Formula & Symmetry & Case & Method & Remark & Result \\
\hline
elementary step Al(CH3)2* + * → Al(CH3)* + CH3* on Al-terminated Ni2Al3(10-11) & - & - & harmonic transition-state theory on rev-vdW-DF2 & this method missed its lab check on barriers & log10 k_fwd (s⁻¹) at 200 °C 12.8; log10 k_fwd (s⁻¹) at 300 °C 12.8; log10 k_fwd (s⁻¹) at 400 °C 12.8; log10 of the backward rate constant in site⁻¹ s⁻¹ at 300 °C and unit coverages 6.4 \\
perovskite BaTiO3 with 2 Na for Ba and 2 Nb for Ti in 8 formula units & - & one quasi-random cell, stress-free, space group Cm, pseudocubic axes a ≤ b ≤ c & LDA & not checked against measurements & unit-cell edge length a 3.930 Å; b-axis length 3.930 Å; lattice constant c 3.979 Å; volume per f.u. 61.46 Å³; average cation–anion–cation bond angle between linked octahedra 173.8 °; largest cell-angle deviation Δθ_max from 90° 0.2 ° \\
a single Ag adatom at an A step (with a square microfacet) of Pd(111) & - & - & transition-state theory on r2SCAN+rVV10 with PBEsol's prefactor & this method missed its lab check on barriers; the slab's magnetism may be an artefact & hop frequency per pathway along the bottom of the step at 25 °C 3e+07 s⁻¹; hop frequency per pathway along the bottom of the step at 100 °C 3e+08 s⁻¹; hop frequency per pathway along the bottom of the step at 250 °C 4.1e+09 s⁻¹; hop frequency per pathway along the bottom of the step at 400 °C 1.8e+10 s⁻¹ \\
amorphous InGaZnO4 surface with 6.9 OH groups per nm² & - & band of the bend of OH bonded to Ga and Si (the lower in wavenumber of 2 such; one mode per cell) at the reacting site after the step O-SiH2(NHtBu)* + H2O → O-SiH2(OH)* + tBuNH2 (earlier: SiH2(NHtBu)2 binds at O-H and loses NHtBu as tBuNH2), supercell cross-section 1.2 nm² & PBEsol & not checked against measurements; one small patch, and a learned potential made the glass; the product may have lower forms; less sure, as it couples to atoms that were held & integrated IR absorption intensity per cell, polarised along the surface normal 0.9 km/mol \\
shorted ferroelectric capacitor with P4mm PbTiO3(001) meeting the terminal Ru plane of RuAl(001) at both interfaces & - & TiO2-terminated bottom, PbO-terminated top, 16 cation monolayers, CsCl-prototype RuAl electrodes strained to match the film, abrupt single-domain supercell, polarization pointing toward the top electrode & RPBE on r2SCAN+rVV10 geometries & not checked against measurements; the electrode is strained by up to 8.0% & electric field in the film perpendicular to the interfaces (positive in the polarisation direction) -0.7 MV/cm \\
conversion of [Pd(C2H8N2)(H2O)2]²⁺ to [Pd(C2H8N2)2]²⁺ in water with uptake of one C2H8N2 and loss of 2 H2O & - & ligand, in any protonation state: ethylenediamine & PBE0-D3(BJ)/SMD//B3LYP-D4 with 12 explicit outer waters & the same calculation in ωB97M-V/SMD missed its lab check; the method's mean absolute error on like measurements is 3.3 log units; a structure keeps a stray imaginary mode & binding constant expressed as log10 K at 25 °C 20.0 \\
monoclinic HfO2 & P21/c & Sc on Hf's site next to a vacancy of O, charge 0, spin 1/2, on the O site with 3 Hf at a mean 2.08 Å, about C1 symmetry, nucleus: Hf with 6 O at 2.04 to 2.22 Å, 3.43 Å from the atom with the most spin & r2SCAN on HSE06 geometries & - & atomic spin population (Voronoi partitioning) 0.207 electrons \\
reaction SiH3Cl* → SiH3* + Cl* on Si-terminated CoSi2(111) precovered with 2.7 Me-amd per nm² & - & 1.49 nm² cell, Me-amd: N,N'-dimethylacetamidinate & r2SCAN+rVV10//rev-vdW-DF2 & the same calculation in rev-vdW-DF2 missed its lab check on clean surfaces' barriers; the layer has a lower arrangement that the search missed; any barrier to entering the layer is left out; the saddle is mainly another motion than the bond's breaking & transition-state energy relative to the gas-phase reactant 0.22 eV \\
ordered Mg0.5Zn0.5O & Pmc21 & Pd in an interstitial position, atomically ordered alloy & r2SCAN with HSE06 band edges & a lower state may be missing; less sure for a partly filled d or f shell; the host's gap may be too narrow & (+1/0) donor level above the valence band 2.02 eV; (+1/0) donor level below the conduction band 1.85 eV \\
HfCp(NH)Cl2 adsorbed on Hf/N-terminated HfN(100) & - & - & rev-vdW-DF2 & this method missed its lab check & formation energy relative to Hf(s), CH4(g), HCl(g), NH3(g) and H2(g) -2.06 eV \\
a-GaZnO (Ga:Zn = 2:1) & - & O atom (bonded to 2 Ga and 1 Zn at 1.83 to 2.11 Å), defect-free, melt-quenched sample 7 & r²SCAN & such values missed their lab check; a learned potential made the glass & electric quadrupole coupling constant C_Q of the O-17 nucleus -5.54 MHz; η_Q 0.89 \\
α-cristobalite SiO2(101) with 4.9 single silanols per nm² & - & F atom (in F4W; bonded to W; one of 2 alike) of the adsorbed product of the step O-H* + O-WF5* → (O)2WF4* + HF (earlier: WF6 binds at O-H and loses F as HF), coverage 0.61 per nm² & HSE06 ΔSCF on r2SCAN+rVV10 geometries & its lab check passed, but had no case like this; the product may have lower forms; less sure, as electrons probably drifted into a level that the hole pulls down & binding energy E_b of the fluorine 1s level with respect to the vacuum level of the surface without adsorbates (calibrated to one measured line) 691.50 eV \\